Simulation summary

| compound | system | method | remark | result |
|---|---|---|---|---|
| methylated a-SiO2 representing SiOCH, with surface densities of 2.8 nm⁻² for Si-CH3 and 1.4 nm⁻² for OH | reaction O-H* + PCl3 → O-PCl2* + HCl, 1.45 nm² slab cell, gas phase at 10 Pa | transition-state theory on HSE06-D3(BJ)//r²SCAN+rVV10 | r2SCAN+rVV10 missed its lab check on sticking probabilities; one patch of a glass that a learned potential made; the slab may have a lower form | log10 of the net turnover frequency in s⁻¹ at 150 °C, neglecting competing reactions -12.1; log10 of the net turnover frequency in s⁻¹ at 250 °C, neglecting competing reactions -9.9; log10 of the net turnover frequency in s⁻¹ at 350 °C, neglecting competing reactions -8.4; log10 of the net turnover frequency in s⁻¹ at 450 °C, neglecting competing reactions -7.2 |
| a-Si3N4 with 4.3 NH2/nm² and 4.3 NH/nm² | reaction Ru(tmm)(CO)3 → Ru(tmm)(CO)2* + CO (Ru(tmm)(CO)3 = tricarbonyl(trimethylenemethane)ruthenium) at a full inhibitor layer of acetylacetone (enol) (bound by Hacac + NH2* → C5H7O2* + NH3; 3.4 per nm²), 1.16 nm² slab cell, gas phase at 10 Pa | transition-state theory on ωB97M-V//r²SCAN+rVV10 | not checked against measurements; from a constrained structure, not a true saddle; its edge-sharing tetrahedra may be unusually reactive; one patch of a glass that a learned potential made; the final products' energy is unknown; the slab has a lower form; with estimated vibrations | log10 of the net turnover frequency in s⁻¹ at 150 °C, neglecting competing reactions -69.9; log10 of the net turnover frequency in s⁻¹ at 250 °C, neglecting competing reactions -56.6; log10 of the net turnover frequency in s⁻¹ at 350 °C, neglecting competing reactions -47.5 |
| clean W(110) surface | reaction Mo(MeCp)(CO)2(NO) → O* + C8H7MoNO2* (Mo(MeCp)(CO)2(NO) = dicarbonyl(methylcyclopentadienyl)(nitrosyl)molybdenum) at a full inhibitor layer of acetic acid (bound by AcOH → C2H3O2* + ½ H2; 7.4 per nm²), less one molecule per cell,, 1.48 nm² slab cell, gas phase at 10 Pa | transition-state theory on r²SCAN+rVV10 | not checked against measurements; a product has no bond to the surface, and might desorb; its electronic state is in doubt; with estimated vibrations | log10 of the net turnover frequency in s⁻¹ at 150 °C, neglecting competing reactions -18.3; log10 of the net turnover frequency in s⁻¹ at 250 °C, neglecting competing reactions -15.8; log10 of the net turnover frequency in s⁻¹ at 350 °C, neglecting competing reactions -14.1 |
| amorphous HfO2 with 6.7×10¹⁴ OH/cm² | reaction [C2H3O2]* + Hf(MeCp)2Me2 → Me* + [C2H3O2]Hf(MeCp)2Me* (Hf(MeCp)2Me2 = dimethylbis(methylcyclopentadienyl)hafnium) at a full inhibitor layer of acetic acid (bound by AcOH + OH* → C2H3O2* + H2O; 6.7 per nm²), 1.19 nm² slab cell, gas phase at 10 Pa | transition-state theory on HSE06-D3(BJ)//r²SCAN+rVV10 | not checked against measurements; from a constrained structure, not a true saddle; one patch of a glass that a learned potential made; other bonds change too; the product can fall back, so it assumes a further step that takes 1 s; with estimated vibrations | log10 of the net turnover frequency in s⁻¹ at 150 °C, neglecting competing reactions -27.2; log10 of the net turnover frequency in s⁻¹ at 250 °C, neglecting competing reactions -25.1; log10 of the net turnover frequency in s⁻¹ at 350 °C, neglecting competing reactions -23.7 |